Computed values

An O atom (of a hydroxyl; neighbours Zn at 2.03 Å (which has 4 O), Zn at 2.07 Å (4 O), In at 2.33 Å (6 O); H at 0.965 Å; 0.97 Å from the defect) at interstitial H (charge +1; as a hydroxyl; nearest metals Zn at 2.6 Å, Zn at 2.6 Å, Zn at 2.7 Å, In at 2.9 Å and Ga at 3.1 Å) in melt-quenched amorphous InGaZnO$_{4}$ (quench rate 270 K/ps) was studied in LAK ΔSCF on r2SCAN geometries (remark: a learned potential made the glass; without the cell's charged background, about 0.2 eV higher per unit of positive charge), where its O 1s BE shift vs. mean O BE of the defect-free film equals 1.73 eV.